First-principles data

With r2SCAN molecular dynamics, we obtain for the recoil ejection of Cl from the surface of one-layer MoS₂ bearing 2.9 added Cl atoms per nm² (kick along the outward normal to the Cl atom, which has 2 Cl-Mo bonds to the surface and lies 4.29 Å below the highest atom, 1.40 nm² cell at 0 K, one trajectory after a recoil of 4.789 eV) a maximum attractive force on the departing Cl atom of 2.38 eV/Å, a Cl rise at F_max of 0.95 Å, an exit angle relative to the surface normal as the chlorine breaks free of 21 degrees, a lateral translational energy of Cl upon detachment from the surface of 0.04 eV, an instantaneous kinetic energy of the substrate atoms as the Cl breaks clear of 0.49 eV and a max. displacement in the slab as the Cl gets clear of 1.21 Å.